Simulation summary

| Formula | Symmetry | Method | Remark | Result |
|---|---|---|---|---|
| Ba2LuFeO6 | Fm-3m | hybrid DFT (HSE06) | - | calculated energy band gap 2.26 eV |
| Ta2Co2In | P4/mbm | DFT (r2SCAN) | - | imaginary part of the dielectric constant due to interband transitions at 0.5 eV 32; imaginary part of the dielectric constant due to interband transitions at 0.75 eV 40; imaginary part of the dielectric constant due to interband transitions at 1 eV 40; imaginary part of the dielectric constant due to interband transitions at 1.25 eV 31; imaginary part of the dielectric constant due to interband transitions at 1.5 eV 27; imaginary part of the dielectric constant due to interband transitions at 2 eV 29 |
| BaScNi4P4 | P4/mmm | DFT (r2SCAN) | metallic, and in good metals electrons carry most of the heat | B/G 2.06; speed of longitudinal sound waves 5.56 km s⁻¹; shear sound velocity 3.02 km s⁻¹; average sound speed v_avg 3.37 km s⁻¹; ΘD 402 K; minimum lattice thermal conductivity 1.0 W/m-K |
| O6P2Sr | P2_1 | DFT (r2SCAN) | - | electron band mass 0.52 m_e |
| GaPtScSi | C2/m | DFT (r2SCAN) | - | volume 16.2 Å³/atom |
| MgSc2Zn2 | P4/mbm | DFT (r2SCAN) | - | imaginary part of the dielectric constant due to interband transitions at 3 eV 6.1; imaginary part of the dielectric constant due to interband transitions at 5 eV 10 |
| TmVO4 | I41/amd | DFT (r2SCAN) | - | Bader volume averaged over Tm sites 11.8 Å3; Bader volume averaged over V sites 7.4 Å3; Bader volume averaged over O sites 14.4 Å3 |
| Rb2Co(SO4)2·6H2O | P21/c | hybrid DFT (HSE06) | - | calculated direct band gap 5.13 eV |
| LiO8Ru2Sr | C2/m | DFT (r2SCAN) | - | calculated energy band gap 0.00 eV |
| Ca3Rh2Bi4 | C2/m | r2SCAN+rVV10 | - | C11 69.0 GPa; C12 52.3 GPa; C13 36.6 GPa; C22 98.7 GPa; C23 37.1 GPa; C33 68.9 GPa |
| Ni2Si2Yb | I4/mmm | DFT (r2SCAN) | - | minimum nickel–silicon bond distance d_min 2.28 Å; minimum ytterbium–silicon bond distance d_min 3.03 Å |
| F5Ni3O | P2/m | r2SCAN+U | - | effective density of states in the valence band at 300 K 2.7e+20 per cm³; energy separation to the next valence band of the same spin 0.07 eV; depth of the opposite-spin valence-band top below the VBM 0.68 eV |
| ordered Mg0.75Zn0.25Rh | R-3m | DFT (r2SCAN) | - | Rh 4d contribution to N(EF) in states per eV per Rh atom 0.64; Zn 3d contribution to N(EF) in states per eV per Zn atom 0.027 |
| Nb7P4 | C2/m | DFT (r2SCAN) | - | Nb 4d contribution to N(EF) in states per eV per Nb atom 0.73; P 3p contribution to N(EF) in states per eV per P atom 0.089 |
| CuGeMg2 | P2_1/m | DFT (r2SCAN) | - | zz component of the Cu electric-field-gradient tensor in its principal axis system 2.66 ×10²¹ V/m²; asymmetry parameter of the electric field gradient at Cu 0.31; Cu NQCC (absolute value) 14.1 MHz; max. NQR freq. (Cu) 7.17 MHz; zz component of the Ge electric-field-gradient tensor in its principal axis system 8.46 ×10²¹ V/m²; asymmetry parameter of the electric field gradient at Ge 0.73 |
| Ba2CuPtZn6 | R-3m | DFT (r2SCAN) | - | zz component of the Ba electric-field-gradient tensor in its principal axis system -8.73 ×10²¹ V/m²; asymmetry parameter of the electric field gradient at Ba 0.00; Ba NQCC (absolute value) 49.8 MHz; max. NQR freq. (Ba) 24.9 MHz; zz component of the Cu electric-field-gradient tensor in its principal axis system 0.64 ×10²¹ V/m²; asymmetry parameter of the electric field gradient at Cu 0.00 |